Calculated properties

With DFT-r2SCAN, we obtain for a sheet of Hf2ZrS2Se4 (remark: doubtful) an E_vac − E_CBM of 4.99 eV.
With DFT-PBEsol, we obtain for a 2D sheet of ZrTi3S8 an E_vac − E_CBM of 5.77 eV.
With LAK, we obtain for a sheet of ZrTiS6 (remark: doubtful) an E_vac − E_CBM of 5.07 eV.
With DFT-PBEsol, we obtain for a 2D sheet of BiSbSe2Te an E_vac − E_CBM of 4.94 eV.
With WC, we obtain for a 2D sheet of GeSb2SeTe3 (remark: doubtful) an E_vac − E_CBM of 4.80 eV.
Calculations on a 2D sheet of CdI2 (biaxial in-plane strain ε = -2%) with PW91 yield an E_vac − E_CBM of 3.94 eV.
Calculations on a 2D sheet of WMoO6 (biaxial in-plane strain ε = +1.5%) with DFT-PBE (remark: doubtful) yield an E_vac − E_CBM of 6.61 eV.
Calculations on a 2D sheet of InGaSe2 (lattice parameters set to InGaS2 values) with PBE+D3(BJ) (remark: doubtful) yield an E_vac − E_CBM of 3.85 eV.
With DFT-PBE, we obtain for a sheet of CrPO4 (remark: doubtful) an E_vac − E_CBM of 5.33 eV.
Calculations on a 2D sheet of Hf4N4Cl3Br with r²SCAN+rVV10 (remark: doubtful) yield an E_vac − E_CBM of 3.89 eV.
Calculations on a sheet of GeSb2Se2Te2 (+0.75% biaxial strain in its plane) with RPBE (remark: doubtful) yield an E_vac − E_CBM of 5.20 eV.
With DFT-PBEsol, we obtain for a 2D sheet of GeBrI (biaxial in-plane strain ε = +1.5%) (remark: doubtful) an E_vac − E_CBM of 4.25 eV.